{"formula": "a-Al2O3/a-InGaZnO4 stack", "case": "O atom (bonded to 1 C at 1.40 Å, 1 Ga at 2.02 Å and 1 Al at 2.03 Å; bonded to the added C; 0.2 Å into the amorphous InGaZnO4 from the interface) at C on O's site with added H (charge +4; spin moment 1 μB; 0.4 Å into the amorphous InGaZnO4 from the interface) in a stack", "xc": "r2SCAN ΔSCF on HSE06 geometries", "remark": "atoms' shifts narrowly missed their lab check; one small model of the interface; the mean of any spin-split line; includes a wider rearrangement of the stack; atoms move off their sites; a lower structure may be missing", "O 1s binding energy shift relative to the average inside the defect-free amorphous InGaZnO4 [eV]": 1.77}
{"formula": "SiO2(101) surface (α-cristobalite) bearing 4.9 OH/nm² as single silanols", "case": "reaction O-Co(C5H5)* + H2O → O-Co(OH)* + CpH (co-reactant's ligand exchange; following O-H* + CoCp2 → O-Co(C5H5)* + CpH; the grafted Co is bonded to one O and one OH of the surface), surface supercell of 1.63 nm²", "xc": "transition-state theory on RPBE//r2SCAN+rVV10", "remark": "r2SCAN+rVV10 missed its lab check on barriers; a spin crossing wasn't calculated; the products lie above the transition state; the reference surface isn't in its lowest form; the reference surface relaxed to a lower form", "decadic logarithm of the rate per available site in 1/s, from the gas phase over the barrier, at 1 Torr and 100 °C": -7.4, "decadic logarithm of the rate per available site in 1/s, from the gas phase over the barrier, at 1 Torr and 200 °C": -5.5, "decadic logarithm of the rate per available site in 1/s, from the gas phase over the barrier, at 1 Torr and 300 °C": -4.2, "decadic logarithm of the rate per available site in 1/s, from the gas phase over the barrier, at 1 Torr and 400 °C": -3.3}
{"formula": "β-Si3N4", "sg": "P63/m", "case": "Mn on Si's site, net spin 2 μB at charge +1 and 3 μB at charge 0", "xc": "DD-r2SCAN", "remark": "from an extrapolated curve; such barriers missed their lab check, and real ones can be far lower", "classical activation energy for hole capture at charge 0, from the CC diagram [eV]": 0.01}
{"formula": "an isolated pair of neutral As and W atoms", "case": "lowest electronic state found, spin-unrestricted", "xc": "scalar-relativistic r2SCAN", "⟨S²⟩ at 0.35 Å": 0.75, "⟨S²⟩ at 0.4 Å": 0.75, "⟨S²⟩ at 0.45 Å": 0.76, "⟨S²⟩ at 0.5 Å": 0.75, "⟨S²⟩ at 0.6 Å": 0.75, "⟨S²⟩ at 0.7 Å": 0.75}
{"formula": "clean GaP(110)", "case": "reaction Mg (adatom) + Ga (top layer) → Mg (top layer) + Ga (adatom) (an adatom's exchange into the top layer), 1.25 nm² cell", "xc": "transition-state theory on rev-vdW-DF2//r2SCAN+rVV10", "remark": "not checked against measurements", "base-10 logarithm of the barrier-crossing rate constant in s⁻¹ at 400 °C": 5.4, "base-10 logarithm of the barrier-crossing rate constant in s⁻¹ at 550 °C": 6.8, "base-10 logarithm of the barrier-crossing rate constant in s⁻¹ at 700 °C": 7.8}
{"formula": "CNH2_ads → NH2_ads + C_ads on RhSi(011) (MnP prototype, Si surface termination, Miller indices for b < a < c)", "xc": "harmonic transition-state theory on RPBE//rev-vdW-DF2", "log10 of the forward rate constant in s⁻¹ at 200 °C": -1.2, "log10 of the forward rate constant in s⁻¹ at 300 °C": 1.3, "log10 of the forward rate constant in s⁻¹ at 400 °C": 3.0, "log₁₀(k_−1/s⁻¹), reverse step, per site with θ = 1 for each reacting adsorbate, T = 300 °C": -0.2}
{"formula": "amorphous In2O3", "case": "In atom (neighbours O at 2.04, 2.10, 2.13 and 2.25 Å; nearest metal In at 3.13 Å; 3.85 Å from the defect) at an O vacancy (charge +2; the missing O was bonded to 4 In; nearest metals In at 2.1 Å, In at 2.2 Å, In at 2.3 Å, In at 2.7 Å and In at 3.5 Å)", "xc": "HSE06 ΔSCF on r2SCAN geometries", "remark": "not checked against measurements; a learned potential made the glass; the structure isn't a minimum in HSE06; includes a lasting rearrangement of the glass; without the cell's charged background, about 0.2 eV higher per unit of positive charge", "In 3d core-level shift (CLS) from the mean In binding energy in the pristine film [eV]": 0.60}
{"formula": "CHCO/Mo(110) adsorption system", "xc": "optB88-vdW//rev-vdW-DF2", "remark": "the same calculation in rev-vdW-DF2 missed its lab check", "E_form (ref. CH4(g), H2O(g), H2(g)) [eV]": 1.19}
{"formula": "the gas-phase dissociative ionization e⁻ + Si2HCl5 → SiCl3⁺ + SiHCl2 + 2 e⁻", "case": "parent molecule: pentachlorodisilane", "xc": "ωB97M-V//ωB97X-D3(BJ)", "remark": "not checked against measurements", "thermochemical reaction threshold ΔE(0 K) [eV]": 11.07}
{"formula": "OH-covered Cu2O(100) (5.6 bridging OH per nm²), a model for native Cu oxide", "case": "reaction Ru(EtCp)2 → C14H17Ru* + H* (by C-H scission, and then H2O leaves to the gas; Ru(EtCp)2 = bis(ethylcyclopentadienyl)ruthenium) at a full inhibitor layer of aniline (bound by aniline + OH* → C6H6N* + H2O; 4.2 per nm²), less one molecule per cell,, supercell area of 1.43 nm²", "xc": "HSE06-D3(BJ)//r2SCAN+rVV10", "remark": "not checked against measurements", "ΔEr for forming the adsorbed products from the non-interacting reactants [eV]": 0.30, "reaction energy including product desorption, relative to the separated reactants [eV]": 1.46}
{"formula": "Be4B", "sg": "#129", "case": "cell and coordinates from the r²SCAN meta-GGA", "xc": "PBEsol", "vF (Fermi-surface average) [×10⁵ m/s]": 11.6}
{"formula": "prereaction complex for the ligand exchange MoO2F2(g) + Zn(C2H5)2(g) → MoO2(C2H5)F(g) + Zn(C2H5)F(g)", "case": "2S+1 = 1", "xc": "ωB97X-D3(BJ)", "length of the Mo–F bond that is cleaved in the reaction [angstrom]": 1.85, "Mayer bond index of the Mo-F bond that the reaction cleaves": 0.81, "length of the Zn–C bond that is cleaved in the reaction [angstrom]": 1.97, "Mayer bond index of the Zn-C bond that the reaction cleaves": 0.91, "Mo–C distance (bond formed in the reaction) [angstrom]": 3.16, "Mayer bond order of the Mo–C bond formed in the reaction": 0.10}
{"formula": "bare AlN(10-10) surface", "case": "etch step *NH2 + *NH → *N + NH3(g) (NH3 forming from NH2 and a neighbouring NH; once the site has reacted with 3 HCl), cell area 0.93 nm²", "xc": "RPBE//r2SCAN+rVV10", "remark": "not checked against measurements; a better way to the gas may need less", "desorption energy of the product molecule [eV]": 0.74}
{"formula": "the reaction Co(CH2CHCH2)(CO)* → Co(CO)* + CH2CHCH2* on Co/Si-terminated CoSi(100) precovered with 12.8 Si per nm²", "case": "1.17 nm² cell", "xc": "optB88-vdW//rev-vdW-DF2", "remark": "this method puts whole depositions too far uphill; the surface itself rearranges", "surface reaction energy ΔE, each adsorbate in its own cell [eV]": -0.78}
{"formula": "aqueous Si(C(CH3)3)(OH)2-OSiH3", "case": "prior to attack on the bond marked by the dash", "xc": "B3LYP-D4/C-PCM", "Si-O bond distance (bond to the leaving group) [angstrom]": 1.633}
{"formula": "OH-terminated amorphous Al2O3 (7.2 OH nm⁻²)", "case": "H2O adsorbed on a full inhibitor layer of butylphosphonic acid (bound by BuPO3H2 + OH* → PC4H10O3* + H2O; 5.4 per nm²), supercell area of 1.11 nm²", "xc": "HSE06-D3(BJ)//r2SCAN+rVV10", "remark": "r2SCAN+rVV10 missed its lab check on layers' densities and losses; one patch of a glass that a learned potential made; the reference surface relaxed to a lower form; the slab has a lower form", "adsorption energy for molecular (undissociated) adsorption, negative if favourable [eV]": -0.41}